According to ωB97X-D3(BJ), gaseous PdH2⁺ (doublet, rearranged, cation of: palladium dihydride) has a Pd-H distance (min.) of 1.902 Å and a θ(H–Pd–H) of 24 deg.